Crystal	Case	Method	Remark	Nuclear quadrupole interaction constant C_Q(¹¹⁵In) [MHz]	EFG asymmetry parameter η
amorphous InGaZnO4	In atom (bonded to 5 O; 3.14 Å from the defect) at an O vacancy holding one H (charge -1; as H on metal; the missing O was bonded to 1 Ga and 3 Zn; nearest metals Zn at 1.8 Å, Zn at 1.9 Å, Zn at 2.0 Å, Ga at 3.0 Å and In at 3.3 Å)	DFT-r2SCAN	such values missed their lab check, which had only other elements; a learned potential made the glass; it may ionize in a larger cell; metals trap two of the electrons, and in HSE06 such forms are almost never as stable as charge +1; the sign means little, as η is near 1	88	0.91